First-principles data

Formula  Symmetry  System  Functional  Remark  Fermi contact hyperfine parameter a of ¹¹⁵In [MHz]  Anisotropic ¹¹⁵In hyperfine interaction constant b (A∥ = a + 2b) [MHz]
indium gallium zinc oxide  P2/m  complex formed by the O self-interstitial and a Ga-on-Zn antisite defect, Ga and Zn ordered in rows, charge 0, spin 1/2, about C1 symmetry, nucleus: In with 6 O at 2.15 to 2.23 Å, 3.49 Å from the atom with the most spin  DD-PBE0 on HSE06 geometries  this charge is never the stable one; the isotropic part lacks core polarization  2.63  0.35
bixbyite diindium trioxide  -  complex formed by a Mg atom occupying an In lattice site and a F atom occupying an O lattice site, charge +1, spin 1/2, on the In site with 6 O at a mean 2.18 Å, about C1 symmetry, nucleus: In with 5 O at 2.08 to 2.19 Å, 2.57 Å from the atom with the most spin  DD-PBE0 on HSE06 geometries  the isotropic part lacks core polarization  -220  1.20